Simulation summary

| Formula | Symmetry | Theory | Result |
|---|---|---|---|
| Ba3BiFe2O9 | #164 | r2SCAN+U | volume per atom 13.5 Å^3/atom |
| CaVP4O12 | #15 | r2SCAN+U | electric field gradient V_zz at Ca -1.54 ×10²¹ V/m²; EFG asymmetry (Ca) 0.64; Ca quadrupolar coupling constant C_Q (absolute value) 1.52 MHz; position of the highest-frequency peak in the calcium NQR spectrum 0.312 MHz; electric field gradient V_zz at V -1.75 ×10²¹ V/m²; EFG asymmetry (V) 0.28 |
| Y2Ir3AuGe4 | #115 | r2SCAN meta-GGA | Ge 4s PDOS per atom integrated over occupied states 1.4; germanium 4s band centre (filled states only, Fermi level at zero) -9.63 eV; Ge 4p PDOS per atom integrated over occupied states 2.9; germanium 4p band centre (filled states only, Fermi level at zero) -4.11 eV |
| Cr(BF4)2 | #12 | r2SCAN+U+rVV10 | average Cr Bader charge 1.66 e; average B Bader charge 2.52 e; average F Bader charge -0.84 e |